Simulation summary

When the band of the torsion of OH bonded to Si (one mode per cell) at the reacting site before the step O-H* + SiH3(NiPr2) → O-SiH3* + HNiPr2 on amorphous SiO2 with a surface OH density of 4.1 nm⁻² (supercell cross-section 1.5 nm²) is calculated with rev-vdW-DF2 (remark: not checked against measurements; one small patch, and a learned potential made the glass; less sure, as it couples to atoms that were held), the surface-normal component of the infrared intensity per cell is 5.2 km/mol.